First-principles data

compound; system; theory; remark; result
excess nitrogen atom in a-Ta₅₀N₃₂O₁₈; average over simulation cells, zero-point energy not included; DFT (r2SCAN); "not checked against measurements; a site's energy may be too low, if the glass itself settled; a most stable site has a host atom moved to another place, and a lower one may have been missed; a cell of the glass isn't fully settled; a learned potential made the glass"; solution energy per atom at the most stable site relative to N₂ gas -2.39 eV
amorphous 1:4:1 indium-gallium-zinc oxide; Ga atom (bonded to 5 O at 1.85 to 2.10 Å), no defects, quench #4; r2SCAN with semicore states; "such values missed their lab check; a learned potential made the glass"; ⁷¹Ga quadrupole coupling constant (C_Q) -19.2 MHz
AlN; Coᵢ center, q = +1, S = 2/2, without phonon–carrier scattering, n_def = 1×10²⁰ cm⁻³; r2SCAN + T-matrix and Boltzmann transport; "this method missed its lab check on dopants that give free carriers; the defect's scattering is probably a little low; leaves out scattering by the defect's spin or reorientation"; "lattice thermal conductivity perpendicular to the c axis at room temperature 159 W m-1 K-1; lattice contribution to the thermal conductivity in the c direction at room temperature 148 W m-1 K-1"
(2×1)-reconstructed Si₀.₅Ge₀.₅(100) with each dimer atom capped by a single H; N atom (bonded to H, and to Si of the surface) of intact adsorbed NH, adsorbate coverage of 0.82 per nm²; r2SCAN ΔSCF on r2SCAN+rVV10 geometries; "one random arrangement of the alloy; at best metastable, as a reacted form is lower; a bond of the surface opens"; N 1s binding energy (referenced to the vacuum level of the adsorbate-free surface, calibrated to one measured line) 400.57 eV
adsorbed MoOCl₄ on Mo(321) with preadsorbed B at 16.2 atoms/nm²; supercell area of 1.11 nm²; rev-vdW-DF2; "it may split as it lands; the search may have missed a lower arrangement of the layer"; "net adsorbate charge (Bader partitioning of the electron density) -1.57 e; adsorption-induced work function change 0.77 eV; harmonic ν_max of the adsorbate 750 cm⁻¹"
amorphous ternary oxide containing indium and zinc in a mole ratio of 5 to 1; "In atom (neighbours O at 2.05, 2.07, 2.09, 2.24 and 2.47 Å; nearest metal In at 3.13 Å), no defects, quench #7"; HSE06 ΔSCF on r2SCAN geometries; "not checked against measurements; a learned potential made the glass"; In 3d binding energy relative to the average for indium in the defect-free film 0.31 eV
tetragonal SrTiO₃; Ru_Ti center, charge +1, spin 3/2, about C1 symmetry, nucleus: O with 1 Ru at 1.90 Å, 1 Ti at 2.09 Å and 2 Sr at 2.72 Å, 1.9 Å from the atom with the most spin; r2SCAN on HSE06 geometries; "some of the distortion may be the host's own; in a test radical the isotropic part was over 25% off the all-electron value"; "isotropic hyperfine interaction with the oxygen-17 nucleus -7.32 MHz; uniaxial hyperfine constant b of the oxygen-17 nucleus (A∥ = a + 2b) 5.12 MHz"
amorphous 3:1:2 indium-gallium-zinc oxide; "In atom (bonded to 6 O; 2.48 Å from the defect) at interstitial H (charge -1; as a hydroxyl; nearest metals In at 2.5 Å, In at 2.6 Å, Zn at 2.6 Å, Zn at 2.7 Å and Zn at 2.7 Å)"; DFT (r2SCAN); "not checked against measurements; a learned potential made the glass; metals trap two of the electrons, and in HSE06 such forms are almost never as stable as charge +1; includes a lasting rearrangement of the glass; without the cell's charged background, about 0.2 eV higher per unit of positive charge; with the core hole its sign may differ"; "initial-state contribution to the In 1s binding energy shift from the average over In atoms in the defect-free film -0.01 eV; initial-state chemical shift of the In 1s XPS binding energy from the same atom's defect-free value 0.42 eV"